Computed values

Q: What does G0W0+BSE give for trisodium hexafluoroaluminate (Na3AlF6) (space group No. 139)?
A: The electron–hole binding energy of the lowest direct excitonic state is 2.007 eV and the n_BSE(589 nm) is 1.303.
Measurements on Na3AlF6 (P21/c) find a refractive index of 1.35 (at 5000 nm).

Q: What does r²SCAN give for ZrCu4Cd (space group No. 216)?
A: The formation enthalpy is -0.17 eV per atom.